DFT results

## Ag5Se2Cl (C2/m)
r2SCAN meta-GGA results
calculated smallest direct gap: 1.788 eV

## Ag2GeTe3 (Cmc21), -1.5% biaxial strain in the (100) plane
DFT (PBEsol) results
volume: 30 Å³/atom

## K2CaPbI6 (Fm-3m)
DFT (PBEsol) results
remark: doubtful
hole mass (harmonic mean over directions): 1.005 m_e

## W2Re2S5Te3 (P3m1), +2% biaxial strain in the (0001) plane
HSE06+D3(BJ) results
calculated band gap: 0.0 eV

## LiMgAu8Zn2Ga4 (I4/mmm), on the lattice of LiMgRh8Zn2Ga4
r2SCAN meta-GGA results
density of states within about 0.4 eV of the Fermi level: 0.167 states/eV per atom

## Zn11Mn3 (Immm), -1% biaxial strain in the (001) plane
r2SCAN meta-GGA results
remark: doubtful
volume: 14 Å³/atom

## WNb6TaC4 (P3m1), -0.5% biaxial strain in the (0001) plane
HSE06 hybrid DFT results
calculated band gap: 0.0 eV

## SrLiP (P63/mmc), on the lattice of SrLiAs
HSE06 hybrid DFT results
calculated smallest direct gap: 2.146 eV

## Ru6PtNi (P4/nmm)
SevenNet-0 (machine-learned potential) results
formation energy: 0.1 eV/atom

## MnPd (P4/mmm), +2% biaxial strain in the (001) plane
r2SCAN meta-GGA results
remark: not the ground state; doubtful: it relaxed to a cell whose proportions differ from the given one's by over 8%
density of states within about 0.2 eV of the Fermi level: 0.485 states/eV per atom
mean Fermi velocity: 6.381 10⁵ m/s
spin polarisation near the Fermi level: -38.98 %
largest spin moment on one atom: 4.150 μB
energy relative to the unstrained cell: 3.677 meV/atom
mean in-plane stress, positive in tension: 0.299 GPa
measured: unstrained MnPd (CuAuI type, P4/mmm): ordered moment 4.4 μB (for Mn, 298 K, neutron diffraction)

## MnMgSe2 (P-4m2), at 3 GPa
LMBJ results
net magnetic moment: 1.2 μB/atom

## BiSn2Au4Sb (P2)
PET-MAD-S 1.6 (machine-learned potential) results
bulk modulus: 84 GPa

## Au4PdCa5 (P4/mmm)
DFT (PBEsol) results
elastic constant C44: 27.48 GPa
Poisson's ratio (Hill average): 0.324
longitudinal speed of sound in a polycrystal: 3.280 km/s
transverse speed of sound in a polycrystal: 1.676 km/s
elastic Debye temperature: 198.3 K

## C28H30O2S2 (P-1), at 4 GPa
SCAN results
calculated smallest direct gap: 0.685 eV

## NaSc2AsO6 (R3)
HSE06 hybrid DFT results
mean electron effective mass: 0.78 m_e

## W2ZrTa3C3 (P3m1)
BEEF-vdW results
formation energy: -0.4 eV/atom